Computed values

With r²SCAN, we obtain for FePdPt2 (space group P4/mmm) (-1.5% uniaxial strain along [110]) a volume of 14.5 Å³/atom.